Relaxed structures from a DFT study of Br on C's site in B4C (Cm)

They can include metastable forms and reference structures, such as a clean host or a free molecule. Learned potentials proposed many of the starting structures, and made any amorphous part.

A periodic cell (B96BrC23, charge +2, atomic moments summing to 0.7 μB), relaxed in r2SCAN with forces of up to 0.22 eV/Å left:
120
Lattice="-4.8622 0 8.8409 -8.7521 -5.594 -0.0004 8.7521 -5.594 0.0004" pbc="T T T"
B -4.347 -8.409 0.001
B -4.332 -2.801 0.031
C -2.606 -2.786 0.004
B 0.935 -9.742 0.449
B -3.497 -6.965 0.533
B 0.901 -7.041 0.499
B 5.263 -6.947 0.53
B -3.48 -4.244 0.54
B 0.869 -4.169 0.53
B 5.27 -4.248 0.525
B 0.896 -1.462 0.482
B -0.534 -10.246 1.343
B -1.978 -9.29 1.341
B -1.989 -7.492 1.348
B -6.327 -6.523 1.294
B 2.386 -6.495 1.344
B -6.316 -4.709 1.272
B -1.986 -1.912 1.349
B -4.928 -7.507 1.416
B 3.803 -7.48 1.422
B -0.56 -6.52 1.422
B -0.567 -4.701 1.436
B 2.383 -4.697 1.35
B -4.93 -3.709 1.414
B -1.984 -3.716 1.361
B 3.817 -3.722 1.43
B -0.557 -0.934 1.357
B 1.028 -9.739 2.173
B 1 -1.46 2.206
B -3.438 -6.975 2.276
B 0.95 -7.027 2.265
B 5.32 -6.985 2.271
B -3.437 -4.233 2.278
B 0.939 -4.175 2.28
B 5.335 -4.227 2.275
B -8.59 -5.605 2.595
B -6.844 -5.6 2.691
B -2.563 -8.39 2.789
B 1.826 -5.597 2.792
B -2.574 -2.819 2.79
B -4.359 -8.4 2.897
B 0.029 -5.603 2.906
B -4.374 -2.81 2.901
C 1.061 -8.42 3.091
C -3.326 -5.605 3.107
C 5.473 -5.614 3.079
C 1.034 -2.785 3.104
B -0.298 -8.323 3.527
B 4.122 -5.585 3.55
B -4.664 -5.587 3.606
B -0.312 -2.803 3.598
C -1.628 -8.365 4.092
C -6.023 -5.583 4.08
C 2.786 -5.589 4.073
C -1.664 -2.84 4.088
C -5.1 -8.385 4.377
B 1.907 -8.369 4.441
B -2.446 -5.6 4.419
C -0.703 -5.591 4.396
C -5.115 -2.81 4.398
B 1.925 -2.803 4.42
B 6.133 -5.691 4.475
Br -8.901 -5.351 4.464
B -5.962 -6.955 4.946
B -1.558 -7.003 4.939
B 2.82 -6.939 4.939
B 2.806 -4.235 4.93
B -1.69 -9.631 5.029
B -6.006 -4.233 4.972
B -1.574 -4.185 4.953
B -1.751 -1.599 5.026
B -4.461 -9.273 5.734
B -4.439 -7.482 5.749
B -3.105 -10.323 5.824
B -0.042 -6.461 5.765
B -0.057 -4.686 5.774
B -4.467 -3.724 5.77
B -4.466 -1.932 5.769
B -7.366 -7.54 5.903
B 1.404 -7.394 5.867
B -8.845 -6.721 5.922
B -3.011 -6.511 5.854
B -3.024 -4.701 5.863
B 1.383 -3.725 5.862
B -3.085 -0.956 5.912
B -7.401 -3.54 5.994
B -8.986 -3.862 6.429
B -5.857 -6.967 6.702
B -1.48 -7 6.682
B 2.915 -6.938 6.695
B -5.895 -4.207 6.724
B -1.497 -4.18 6.702
B 2.905 -4.218 6.686
B -1.549 -1.46 6.716
B -1.714 -9.85 6.774
B -4.949 -8.385 7.198
B -9.384 -5.597 7.244
B -0.609 -5.589 7.227
B -4.98 -2.798 7.22
B -6.745 -8.409 7.347
B -2.41 -5.604 7.346
C -1.159 -8.421 7.447
B -11.212 -5.668 7.361
B -6.727 -2.732 7.382
C -5.755 -5.593 7.531
C 3.05 -5.578 7.497
C -1.341 -2.817 7.538
B -2.562 -8.419 7.856
B -7.096 -5.612 8.013
B 1.701 -5.59 7.97
B -2.682 -2.851 8.017
C -3.905 -8.38 8.429
C -8.437 -5.598 8.525
C 0.364 -5.6 8.497
C -4.027 -2.822 8.488
C -7.486 -8.399 8.821
C -11.882 -5.626 8.797
B -4.865 -5.604 8.839
C -3.132 -5.598 8.823
B -4.842 -0.002 8.798

A periodic cell (B96BrC23, charge +3), relaxed in r2SCAN with forces of up to 0.13 eV/Å left:
120
Lattice="-4.8622 0 8.8409 -8.7521 -5.594 -0.0004 8.7521 -5.594 0.0004" pbc="T T T"
B 4.332 -8.392 0.012
B 8.71 -5.599 0.002
B 4.334 -2.808 0.012
B 0.829 -9.755 0.518
B 0.866 -7.052 0.526
B -3.564 -6.965 0.522
B 5.211 -6.96 0.543
B -3.564 -4.234 0.523
B 5.215 -4.239 0.543
B 0.867 -4.146 0.525
B 0.831 -1.442 0.517
B -6.415 -6.507 1.299
B -6.415 -4.695 1.297
B -0.61 -10.282 1.434
B -2.024 -9.304 1.362
B -2.083 -7.517 1.351
B -0.548 -6.518 1.435
B 2.354 -6.509 1.364
B -0.545 -4.676 1.431
B 2.355 -4.692 1.363
B -2.085 -3.683 1.352
B -2.024 -1.897 1.361
B -0.611 -0.914 1.435
B -4.99 -7.475 1.451
B 3.771 -7.497 1.455
B -4.992 -3.721 1.45
B 3.774 -3.701 1.456
B -1.872 -5.587 2.009
B 0.895 -9.747 2.261
B -3.494 -6.97 2.313
B 0.931 -7.03 2.308
B 5.293 -6.974 2.295
B -3.495 -4.225 2.313
B 0.931 -4.168 2.309
B 5.296 -4.223 2.294
B 0.896 -1.452 2.26
B -7.058 -5.6 2.631
B -2.59 -8.398 2.815
B 1.825 -5.598 2.81
B -2.592 -2.797 2.816
B -4.388 -8.399 2.934
B -8.789 -5.599 2.906
B -4.388 -2.796 2.935
C -3.012 -5.596 2.967
B 0.049 -5.599 3.004
C 1.043 -8.4 3.117
C 5.433 -5.598 3.111
C 1.042 -2.798 3.116
B -0.299 -8.414 3.622
B 4.097 -5.597 3.603
B -0.299 -2.782 3.623
Br -5.625 -5.592 3.932
C -1.641 -8.385 4.099
C 2.751 -5.597 4.101
C -1.641 -2.81 4.099
C -5.084 -8.453 4.433
B 1.896 -8.348 4.443
C -9.476 -5.597 4.403
B -2.454 -5.599 4.433
B 6.302 -5.599 4.43
B 1.897 -2.849 4.44
C -5.083 -2.74 4.434
C -0.698 -5.599 4.466
B -1.585 -9.752 4.958
B -1.575 -7.033 4.973
B 2.791 -6.935 4.975
B 2.794 -4.261 4.974
B -1.575 -4.163 4.975
B -1.583 -1.445 4.957
B -5.92 -7.155 5.051
B -5.918 -4.039 5.055
B -4.443 -9.333 5.802
B -4.411 -7.545 5.815
B -8.824 -6.5 5.772
B -0.073 -6.499 5.813
B -8.824 -4.7 5.77
B -0.073 -4.7 5.809
B -4.411 -3.654 5.819
B -4.442 -1.866 5.8
B -3.018 -10.291 5.867
B -7.411 -7.502 5.881
B 1.344 -7.468 5.887
B -3.031 -6.507 5.861
B -3.031 -4.689 5.858
B -7.411 -3.692 5.884
B 1.344 -3.726 5.888
B -3.018 -0.904 5.869
B -1.508 -9.768 6.705
B -5.878 -6.993 6.742
B -1.516 -7.022 6.715
B 2.859 -6.957 6.722
B -5.878 -4.201 6.744
B -1.515 -4.175 6.716
B 2.86 -4.238 6.721
B -1.506 -1.43 6.703
B -5.01 -8.417 7.243
B -9.393 -5.598 7.217
B -0.645 -5.598 7.246
B -5.01 -2.777 7.245
B -11.184 -5.599 7.324
B -2.436 -5.6 7.334
B -6.811 -8.408 7.35
B -6.811 -2.788 7.352
C -1.383 -8.398 7.531
C -5.754 -5.598 7.529
C 2.967 -5.598 7.546
C -1.38 -2.8 7.53
B -7.125 -5.599 7.942
B -2.726 -8.408 7.994
B 1.625 -5.599 8.022
B -2.723 -2.788 7.992
C -4.064 -8.396 8.519
C -8.443 -5.598 8.508
C 0.292 -5.598 8.539
C -4.061 -2.799 8.519
C -7.547 -8.396 8.821
C -11.926 -5.598 8.796
B -4.852 -5.6 8.814
C -3.158 -5.598 8.822
C -7.548 -2.797 8.822

A periodic cell (B96BrC23, charge +1), relaxed in r2SCAN with forces of up to 0.14 eV/Å left:
120
Lattice="-4.8622 0 8.8409 -8.7521 -5.594 -0.0004 8.7521 -5.594 0.0004" pbc="T T T"
B 0.835 -9.747 0.507
B -3.514 -6.96 0.528
B 0.873 -7.027 0.518
B 5.213 -6.963 0.522
B -3.516 -4.248 0.535
B 5.217 -4.241 0.521
B 0.889 -4.147 0.491
B 0.839 -1.442 0.498
B -2.026 -9.305 1.331
B -2.002 -7.503 1.334
B -6.408 -6.504 1.29
B 2.397 -6.502 1.33
B -6.41 -4.689 1.292
B 2.414 -4.69 1.297
B -2.002 -3.696 1.335
B -2.027 -1.902 1.331
B -0.615 -10.282 1.409
B -4.962 -7.467 1.441
B 3.791 -7.507 1.431
B -0.556 -6.49 1.418
B -0.542 -4.662 1.399
B -4.961 -3.732 1.443
B 3.8 -3.694 1.427
B -0.613 -0.917 1.412
B 0.878 -9.733 2.247
B 1.008 -4.139 2.211
B 0.891 -1.45 2.243
B -3.428 -6.957 2.279
B 0.954 -6.994 2.26
B 5.302 -6.981 2.269
B -3.427 -4.262 2.297
B 5.301 -4.227 2.267
B -7.085 -5.593 2.616
B 1.893 -5.575 2.735
B -2.576 -8.413 2.772
B -2.571 -2.805 2.78
B -4.364 -8.386 2.912
B -8.804 -5.598 2.881
B 0.168 -5.507 2.853
B -4.359 -2.819 2.908
C -3.082 -5.618 3.029
C 1.016 -8.375 3.099
C 5.439 -5.604 3.087
C 1.055 -2.797 3.088
B -0.329 -8.352 3.611
B 4.104 -5.595 3.566
B -0.297 -2.854 3.578
B -1.725 -5.714 3.783
Br -5.673 -5.601 3.925
C -1.678 -8.395 4.1
C 2.768 -5.586 4.079
C -1.639 -2.817 4.089
C -0.373 -5.344 4.336
C -5.082 -8.449 4.431
B 1.885 -8.344 4.417
C -9.487 -5.603 4.386
B 6.291 -5.606 4.416
B 1.892 -2.852 4.428
C -5.082 -2.742 4.409
B -3.036 -5.784 4.599
B -1.59 -9.766 4.945
B 2.783 -6.929 4.943
B -1.612 -4.206 4.918
B -1.588 -1.453 4.942
B -1.823 -7.048 4.968
B 2.795 -4.257 4.96
B -5.924 -4.033 5.038
B -5.936 -7.164 5.058
B -0.108 -6.479 5.725
B -4.456 -9.333 5.808
B -8.831 -6.503 5.758
B -8.826 -4.706 5.755
B -0.023 -4.688 5.764
B -4.43 -3.637 5.82
B -4.458 -1.86 5.781
B -3.023 -10.294 5.862
B -4.482 -7.564 5.899
B -7.425 -7.51 5.877
B 1.318 -7.464 5.85
B -3.069 -4.684 5.922
B -7.419 -3.688 5.864
B 1.356 -3.72 5.898
B -3.025 -0.905 5.858
B -3.177 -6.549 6.046
B -1.506 -9.772 6.692
B -1.514 -7.023 6.658
B 2.838 -6.953 6.697
B -5.89 -4.201 6.733
B -1.513 -4.187 6.672
B 2.848 -4.243 6.718
B -1.507 -1.433 6.69
B -5.919 -6.998 6.76
B -9.382 -5.601 7.21
B -0.652 -5.594 7.199
B -5.027 -2.765 7.23
B -5.05 -8.437 7.273
B -11.179 -5.6 7.315
B -6.825 -2.783 7.336
B -6.827 -8.42 7.357
B -2.44 -5.612 7.353
C -1.375 -8.392 7.505
C -5.754 -5.592 7.524
C 2.96 -5.604 7.537
C -1.365 -2.812 7.507
B -2.727 -8.381 7.969
B -7.094 -5.594 8.03
B 1.614 -5.603 8.005
B -2.712 -2.793 7.963
C -4.059 -8.396 8.509
C -8.439 -5.601 8.5
C 0.277 -5.601 8.501
C -4.05 -2.783 8.478
C -7.536 -8.408 8.82
C -11.921 -5.593 8.787
B -4.855 -5.591 8.832
C -3.109 -5.594 8.817
B 3.854 -5.6 8.829
B -9.263 -2.813 8.839
C -7.537 -2.796 8.815
B -0.504 -2.798 8.839

A periodic cell (B96BrC23, charge -1, atomic moments summing to 1.3 μB), relaxed in r2SCAN with forces of up to 0.11 eV/Å left:
120
Lattice="-4.8622 0 8.8409 -8.7521 -5.594 -0.0004 8.7521 -5.594 0.0004" pbc="T T T"
B -4.388 -8.365 0.014
B 8.716 -5.604 0.007
B 0.918 -7.048 0.441
B 0.831 -9.758 0.522
B -3.498 -6.94 0.546
B 5.214 -6.947 0.515
B -3.506 -4.227 0.538
B 0.883 -4.169 0.488
B 5.222 -4.226 0.521
B 0.825 -1.463 0.536
B -2.02 -9.305 1.342
B -1.979 -7.516 1.323
B -0.523 -6.553 1.316
B -6.427 -6.534 1.33
B 2.411 -6.499 1.276
B -6.427 -4.707 1.312
B 2.391 -4.684 1.319
B -1.999 -3.672 1.326
B -2.03 -1.885 1.336
B -0.614 -10.285 1.426
B 3.794 -7.493 1.415
B -0.557 -4.701 1.35
B -4.967 -3.729 1.445
B 3.798 -3.678 1.439
B -0.623 -0.916 1.429
B -4.944 -7.447 1.463
B 1.031 -7.085 2.147
B 0.959 -4.201 2.228
B 0.863 -9.74 2.283
B 5.288 -6.958 2.264
B -3.366 -6.917 2.305
B -3.412 -4.221 2.291
B 5.303 -4.206 2.273
B 0.815 -1.518 2.312
B -7.105 -5.627 2.634
B 0.077 -5.696 2.742
B 1.838 -5.624 2.727
B -2.545 -8.399 2.801
B -2.586 -2.757 2.799
B -4.344 -8.363 2.91
B -8.821 -5.604 2.907
B -4.372 -2.797 2.899
C -2.99 -5.549 3.026
C 0.992 -8.384 3.073
C 5.419 -5.584 3.102
C 0.889 -2.906 3.151
B 4.075 -5.59 3.56
B -1.468 -5.302 3.621
B -0.324 -7.895 3.689
B -0.478 -3.317 3.784
Br -5.647 -5.581 3.915
C -1.677 -8.444 4.124
C -0.412 -6.401 4.148
C 2.735 -5.598 4.067
C -1.759 -2.695 4.137
C -5.086 -8.444 4.403
B 1.856 -8.329 4.396
C -9.501 -5.585 4.405
B 6.27 -5.582 4.445
B 1.841 -2.863 4.408
C -5.083 -2.726 4.414
B -2.828 -5.519 4.551
B -1.602 -9.757 4.939
B -1.732 -7.065 4.925
B 2.782 -6.933 4.949
B 2.774 -4.252 4.943
B -1.669 -4.096 4.939
B -5.934 -7.164 5.02
B -5.933 -4.007 5.032
B -1.61 -1.401 4.953
B -0.016 -6.427 5.715
B -4.458 -9.327 5.781
B -4.433 -7.545 5.815
B -8.838 -6.483 5.762
B -8.838 -4.688 5.758
B -0.101 -4.569 5.819
B -4.45 -3.618 5.845
B -4.456 -1.846 5.795
B -3.028 -10.277 5.877
B -7.418 -7.487 5.859
B 1.344 -7.457 5.901
B -3.072 -6.489 5.905
B -3.097 -4.614 5.948
B -7.429 -3.67 5.861
B 1.339 -3.69 5.897
B -3.031 -0.876 5.889
B -1.508 -9.753 6.697
B -5.89 -6.985 6.716
B -1.493 -6.993 6.665
B 2.85 -6.945 6.708
B -5.9 -4.183 6.723
B 2.852 -4.229 6.703
B -1.538 -4.131 6.705
B -1.512 -1.401 6.704
B -5.017 -8.419 7.225
B -9.382 -5.581 7.218
B -0.644 -5.553 7.172
B -5.033 -2.757 7.244
B -6.806 -8.393 7.345
B -11.184 -5.584 7.339
B -2.42 -5.573 7.324
B -6.817 -2.775 7.344
C -1.352 -8.37 7.51
C -5.748 -5.587 7.483
C 2.969 -5.588 7.542
C -1.374 -2.757 7.546
B -2.699 -8.403 7.946
B -7.081 -5.585 8.012
B 1.619 -5.589 7.998
B -2.724 -2.799 7.979
C -4.034 -8.431 8.464
C -8.42 -5.584 8.503
C 0.281 -5.584 8.49
C -4.062 -2.792 8.494
C -7.529 -8.395 8.819
B -0.505 -8.395 8.84
C -11.925 -5.607 8.814
B -4.839 -5.603 8.78
C -3.097 -5.593 8.776
C -7.535 -2.772 8.817

A periodic cell (B96BrC23, charge -3), relaxed in r2SCAN:
120
Lattice="-4.8622 0 8.8409 -8.7521 -5.594 -0.0004 8.7521 -5.594 0.0004" pbc="T T T"
B 8.704 -5.58 0.003
B -4.384 -2.832 0.022
B 0.919 -4.136 0.435
B 0.816 -9.714 0.534
B -3.5 -6.966 0.536
B 0.885 -7.008 0.474
B 5.222 -6.961 0.514
B 5.219 -4.237 0.514
B 0.836 -1.426 0.509
B -3.489 -4.251 0.556
B -2.031 -9.298 1.344
B -1.988 -7.516 1.323
B -6.432 -6.477 1.312
B -0.536 -6.472 1.331
B 2.395 -6.505 1.307
B 2.417 -4.684 1.254
B -6.436 -4.646 1.329
B -0.511 -4.646 1.314
B -1.97 -3.685 1.335
B -2.017 -1.896 1.335
B -0.63 -10.268 1.423
B -4.968 -7.456 1.439
B 3.802 -7.507 1.43
B 3.793 -3.689 1.401
B -0.615 -0.902 1.421
B -4.942 -3.738 1.468
B 1.046 -4.104 2.135
B 0.971 -6.978 2.204
B 0.787 -9.644 2.325
B -3.42 -6.969 2.287
B 5.305 -6.983 2.269
B -3.345 -4.291 2.314
B 5.287 -4.224 2.259
B 0.861 -1.446 2.278
B -7.113 -5.55 2.636
B 1.839 -5.557 2.708
B -2.593 -8.43 2.82
B 0.086 -5.487 2.752
B -2.546 -2.787 2.807
B -4.381 -8.39 2.886
B -8.827 -5.578 2.904
B -4.343 -2.829 2.908
C -2.981 -5.662 3.024
C 5.416 -5.603 3.1
C 0.974 -2.807 3.061
C 0.834 -8.243 3.152
B -1.437 -6.014 3.613
B 4.068 -5.608 3.551
B -0.364 -3.303 3.676
B -0.589 -7.642 3.759
Br -5.635 -5.598 3.909
C 2.733 -5.594 4.062
C -0.443 -4.779 4.114
C -1.692 -2.721 4.131
C -1.782 -8.483 4.157
C -5.097 -8.46 4.401
B 1.78 -8.312 4.407
C -9.507 -5.596 4.405
B 1.834 -2.866 4.387
C -5.086 -2.744 4.402
B 6.264 -5.595 4.45
B -2.792 -5.694 4.551
B -1.612 -9.771 4.946
B 2.751 -6.947 4.936
B 2.783 -4.254 4.937
B -1.722 -4.13 4.907
B -1.611 -1.42 4.938
B -5.947 -7.186 5.019
B -1.697 -7.099 4.991
B -5.941 -4.009 5.009
B -0.002 -4.815 5.666
B -4.458 -9.335 5.794
B -4.457 -7.56 5.842
B -7.441 -7.525 5.85
B -0.116 -6.644 5.849
B -8.847 -6.504 5.757
B -8.842 -4.708 5.758
B -4.428 -3.645 5.807
B -4.465 -1.864 5.771
B -3.031 -10.302 5.887
B 1.316 -7.508 5.925
B -3.059 -4.688 5.881
B 1.336 -3.758 5.891
B -7.421 -3.702 5.857
B -3.035 -0.902 5.88
B -3.124 -6.558 5.957
B -1.491 -4.199 6.649
B -1.514 -9.787 6.706
B -1.545 -7.059 6.744
B -5.917 -7.006 6.712
B 2.85 -6.964 6.695
B -5.888 -4.203 6.705
B 2.85 -4.241 6.697
B -1.512 -1.437 6.696
B -5.044 -8.428 7.235
B -9.387 -5.608 7.215
B -0.661 -5.634 7.176
B -5.014 -2.772 7.218
B -6.827 -8.419 7.333
B -11.189 -5.604 7.335
B -2.427 -5.625 7.324
B -6.798 -2.802 7.344
C -5.751 -5.602 7.473
C 2.961 -5.602 7.533
C -1.335 -2.819 7.502
C -1.379 -8.455 7.574
B 1.591 -5.59 7.936
B -2.69 -2.835 7.91
B -2.729 -8.353 7.978
B -7.076 -5.598 8.021
C -4.074 -8.389 8.483
C -8.42 -5.601 8.5
C 0.278 -5.595 8.492
C -4.021 -2.752 8.451
C -7.537 -8.412 8.811
C -11.934 -5.573 8.81
B -4.824 -5.586 8.765
C -3.081 -5.576 8.763
C -7.525 -2.784 8.82
B -0.503 -2.792 8.833

A periodic cell (B96BrC23, charge -2, atomic moments summing to 0.6 μB), relaxed in r2SCAN:
120
Lattice="-4.8622 0 8.8409 -8.7521 -5.594 -0.0004 8.7521 -5.594 0.0004" pbc="T T T"
B 8.708 -5.581 0.004
B -4.386 -2.831 0.021
B 0.916 -4.133 0.435
B 0.816 -9.717 0.533
B -3.502 -6.965 0.538
B 0.892 -7.007 0.461
B 5.222 -6.965 0.522
B 5.216 -4.238 0.518
B 0.83 -1.426 0.515
B -3.491 -4.253 0.552
B -2.032 -9.303 1.343
B -1.989 -7.52 1.316
B -6.432 -6.481 1.313
B -0.535 -6.478 1.315
B 2.394 -6.505 1.306
B -6.435 -4.65 1.326
B 2.412 -4.682 1.256
B -0.518 -4.641 1.31
B -1.972 -3.682 1.326
B -2.017 -1.893 1.339
B -0.63 -10.27 1.424
B -4.968 -7.455 1.445
B 3.801 -7.51 1.434
B 3.791 -3.69 1.409
B -0.616 -0.901 1.424
B -4.941 -3.743 1.468
B 1.036 -4.106 2.137
B 0.973 -6.984 2.188
B 0.791 -9.651 2.318
B -3.415 -6.973 2.292
B 5.305 -6.986 2.273
B -3.339 -4.292 2.311
B 5.287 -4.229 2.263
B 0.859 -1.449 2.281
B -7.112 -5.554 2.633
B 1.829 -5.557 2.711
B 0.077 -5.499 2.729
B -2.595 -8.434 2.819
B -2.541 -2.793 2.806
B -4.382 -8.39 2.891
B -8.826 -5.58 2.906
B -4.341 -2.831 2.909
C -2.967 -5.666 3.031
C 0.83 -8.248 3.136
C 5.415 -5.608 3.102
C 0.985 -2.811 3.065
B -1.392 -6.066 3.603
B 4.067 -5.601 3.551
B -0.612 -7.691 3.687
B -0.335 -3.317 3.679
Br -5.643 -5.591 3.91
C 2.728 -5.588 4.058
C -1.67 -2.733 4.127
C -1.783 -8.499 4.164
C -0.445 -4.806 4.156
C -5.092 -8.458 4.406
B 1.773 -8.31 4.397
C -9.505 -5.599 4.405
B 6.265 -5.606 4.448
B 1.846 -2.861 4.388
C -5.092 -2.739 4.397
B -2.752 -5.674 4.537
B -1.612 -9.788 4.948
B 2.754 -6.94 4.931
B 2.778 -4.254 4.941
B -1.712 -4.106 4.939
B -1.599 -1.425 4.935
B -5.944 -7.178 5.02
B -1.705 -7.126 5
B -5.95 -4.004 5.006
B -0.027 -4.766 5.707
B -4.46 -9.34 5.792
B -4.455 -7.563 5.833
B -8.842 -6.501 5.76
B -8.844 -4.707 5.759
B -4.437 -3.644 5.804
B -4.466 -1.863 5.77
B -3.033 -10.31 5.885
B -7.436 -7.517 5.853
B 1.32 -7.488 5.899
B -0.119 -6.615 5.85
B -3.066 -4.693 5.879
B -7.432 -3.691 5.852
B 1.335 -3.734 5.895
B -3.032 -0.909 5.877
B -3.102 -6.563 5.954
B -1.516 -9.788 6.705
B -1.559 -7.056 6.731
B -5.911 -7 6.712
B 2.847 -6.956 6.692
B -5.897 -4.196 6.7
B -1.501 -4.187 6.669
B 2.845 -4.238 6.699
B -1.51 -1.436 6.696
B -5.041 -8.425 7.233
B -9.385 -5.606 7.217
B -0.652 -5.632 7.181
B -5.021 -2.766 7.215
B -6.825 -8.412 7.336
B -11.189 -5.606 7.336
B -2.425 -5.599 7.323
B -6.809 -2.792 7.338
C -5.752 -5.594 7.466
C 2.96 -5.598 7.535
C -1.35 -2.813 7.513
C -1.378 -8.444 7.563
B -2.699 -2.802 7.941
B -2.729 -8.373 7.978
B -7.078 -5.599 8.013
B 1.605 -5.596 7.98
C -4.073 -8.392 8.481
C -8.418 -5.603 8.502
C 0.277 -5.598 8.499
C -4.036 -2.749 8.454
C -7.538 -8.411 8.813
C -11.933 -5.575 8.811
B -4.829 -5.582 8.758
C -3.086 -5.57 8.761
C -7.528 -2.786 8.818
B -0.506 -2.792 8.84

A periodic cell (B96BrC23, atomic moments summing to 0.7 μB), relaxed in r2SCAN:
120
Lattice="-4.8622 0 8.8409 -8.7521 -5.594 -0.0004 8.7521 -5.594 0.0004" pbc="T T T"
B -4.396 -8.374 0.007
B 4.357 -8.399 0
B 0.909 -7.041 0.449
B 0.836 -9.748 0.51
B 5.217 -6.954 0.519
B -3.506 -6.946 0.54
B -3.513 -4.233 0.535
B 0.866 -4.16 0.51
B 5.212 -4.233 0.52
B 0.837 -1.445 0.511
B -2.026 -9.308 1.337
B -1.991 -7.52 1.323
B -0.534 -6.555 1.327
B -6.41 -6.508 1.302
B 2.405 -6.493 1.299
B -6.417 -4.69 1.297
B 2.38 -4.683 1.331
B -2.007 -3.684 1.326
B -2.023 -1.888 1.331
B -0.611 -10.278 1.417
B 3.797 -7.495 1.427
B -0.578 -4.699 1.383
B -4.961 -3.727 1.447
B 3.788 -3.681 1.438
B -0.612 -0.908 1.416
B -4.951 -7.451 1.451
B 1.015 -7.08 2.162
B 0.872 -9.729 2.268
B 5.297 -6.965 2.267
B -3.394 -6.935 2.301
B -3.406 -4.239 2.289
B 0.931 -4.194 2.257
B 5.297 -4.215 2.27
B 0.874 -1.462 2.257
B -7.085 -5.598 2.618
B 1.833 -5.612 2.746
B -2.554 -8.407 2.793
B 0.069 -5.695 2.76
B -2.574 -2.775 2.779
B -4.352 -8.37 2.907
B -8.807 -5.587 2.891
B -4.361 -2.804 2.909
C -3.011 -5.578 3.028
C 1.003 -8.389 3.071
C 5.422 -5.593 3.098
C 0.998 -2.825 3.107
B 4.08 -5.596 3.564
B -0.309 -7.933 3.69
B -1.548 -5.513 3.709
B -0.342 -2.879 3.658
Br -5.651 -5.577 3.918
C -1.684 -8.439 4.116
C 2.739 -5.598 4.072
C -1.692 -2.76 4.106
C -0.387 -6.441 4.158
C -5.081 -8.443 4.408
B 1.863 -8.331 4.399
C -9.494 -5.585 4.392
B 6.279 -5.595 4.43
B 1.884 -2.846 4.416
C -5.081 -2.729 4.421
B -2.895 -5.488 4.582
B -1.603 -9.756 4.933
B -1.763 -7.049 4.916
B 2.777 -4.257 4.945
B -1.668 -4.164 4.94
B -5.926 -7.15 5.031
B 2.782 -6.935 4.954
B -5.935 -4.009 5.039
B -1.601 -1.421 4.953
B -0.01 -6.441 5.736
B -4.459 -9.331 5.781
B -4.437 -7.549 5.824
B -8.833 -6.485 5.76
B -8.836 -4.69 5.752
B -0.113 -4.613 5.827
B -4.457 -1.85 5.799
B -3.027 -10.288 5.865
B -7.416 -7.489 5.862
B 1.347 -7.464 5.91
B -3.087 -6.488 5.942
B -7.428 -3.674 5.865
B 1.325 -3.699 5.877
B -4.46 -3.616 5.86
B -3.027 -0.891 5.878
B -3.119 -4.611 5.966
B -1.508 -9.757 6.689
B -5.892 -6.985 6.726
B -1.502 -6.998 6.668
B 2.849 -6.946 6.713
B -5.905 -4.185 6.733
B 2.842 -4.232 6.699
B -1.526 -4.141 6.695
B -1.509 -1.409 6.7
B -5.026 -8.422 7.228
B -9.382 -5.584 7.212
B -0.656 -5.574 7.189
B -6.818 -8.399 7.34
B -11.181 -5.586 7.324
B -2.441 -5.564 7.339
B -6.817 -2.778 7.349
B -5.037 -2.755 7.254
C -1.357 -8.376 7.51
C -5.752 -5.587 7.496
C 2.963 -5.585 7.538
C -1.377 -2.768 7.533
B -2.705 -8.403 7.944
B -7.089 -5.588 8.012
B 1.616 -5.593 8.002
B -2.724 -2.803 7.98
C -4.04 -8.418 8.464
C -8.429 -5.589 8.501
C 0.278 -5.594 8.496
C -4.062 -2.793 8.503
C -7.538 -8.399 8.816
C -11.92 -5.597 8.795
B -4.855 -5.603 8.799
C -3.118 -5.579 8.798
B 3.855 -5.593 8.835
C -7.534 -2.78 8.819
